[r²SCAN on HSE06 geometries] wurtzite gallium nitride in #186, F_{N} defect, charge +1, spin 1/2, about Cs symmetry, nucleus: N with 4 Ga at 1.91 to 1.97 Å, 3.77 Å from the atom with the most spin, mean of 2 alike (remark: this charge is never the stable one): ¹⁴N NQCC = 0.45 MHz, local spin population from Voronoi analysis = 0.016 electrons
[r²SCAN on HSE06 geometries] HfSiO4 in I41/amd, N on O's site, charge +2, spin 1/2, about C1 symmetry, nucleus: N with 1 O at 1.41 Å, 1 Si at 1.84 Å and 1 Hf at 2.19 Å, part of the defect and with the most spin (remark: a lower, rearranged state exists): ¹⁴N NQCC = -6.54 MHz, local spin population from Voronoi analysis = 0.777 electrons
[PBEsol on HSE06 geometries] β-silicon nitride in #176, C_{Si}–H_{i} complex, charge 0, spin 1/2, about Cs symmetry, nucleus: N with 1 C at 1.47 Å and 2 Si at 1.77 to 1.80 Å, 1.47 Å from the atom with the most spin, mean of 2 alike (remark: this charge is never the stable one; the sign means little, as η is near 1): ¹⁴N NQCC = -3.30 MHz
[r²SCAN on HSE06 geometries] wurtzite aluminum nitride, Vac_{Al} defect, charge 0, spin 3/2, about C3v symmetry, nucleus: N with 3 Al at 1.86 Å, 3.36 Å from the atom with the most spin: ¹⁴N NQCC = 3.58 MHz, local spin population from Voronoi analysis = 0.550 electrons